## amorphous oxide of In and Ga in the atomic ratio 3:1, In atom (bonded to 6 O and 1 H; to 6 O without the defect; 2.07 Å from the defect) at an O vacancy holding two H (charge +2; as one H on metal and a hydroxyl; the missing O was bonded to 3 In and 1 Ga; nearest metals In at 2.1 Å, Ga at 2.2 Å, In at 2.2 Å, In at 2.5 Å and In at 3.4 Å)
r2SCAN meta-GGA results
remark: such values missed their lab check, which had only other elements; a learned potential made the glass
nuclear quadrupole interaction constant C_Q(¹¹⁵In): -59 MHz
electric-field-gradient (EFG) asymmetry η: 0.68

## amorphous oxide of In and Zn in the atomic ratio 5:1, In atom (bonded to 6 O; 2.99 Å from the defect) at an O vacancy holding one H (charge -1; as H on metal; the missing O was bonded to 4 In; nearest metals In at 1.7 Å, In at 2.4 Å, In at 2.4 Å, In at 2.8 Å and Zn at 3.4 Å)
r2SCAN meta-GGA results
remark: such values missed their lab check, which had only other elements; a learned potential made the glass; metals trap two of the electrons, and in HSE06 such forms are almost never as stable as charge +1
nuclear quadrupole interaction constant C_Q(¹¹⁵In): 169 MHz
electric-field-gradient (EFG) asymmetry η: 0.66